Calculated properties

a hydrogen-like model (on r2SCAN+rVV10's band mass) gives a lanthanum substitutional on barium in inverse perovskite Ba3GeO [#62] (remark: a hydrogen-like estimate) an ionisation energy ΔE_D of the lanthanum donor of 0.01 eV and an energy separation between the deepest defect level and the nearest band edge of 0.01 eV.
a hydrogen-like model (on r2SCAN+rVV10's band mass) gives a lanthanum substitutional on calcium in orthorhombic inverse perovskite Ca3OSi [#62] (remark: a hydrogen-like estimate) an ionisation energy ΔE_D of the lanthanum donor of 0.00 eV and an energy separation between the deepest defect level and the nearest band edge of 0.00 eV.